First-principles data

Calculations on the 119Sn Mössbauer spectrum of Sr2AuSn3 (Fmmm) with r²SCAN yield a mean isomer shift against CaSnO3 or SnO2 of 1.88 mm/s.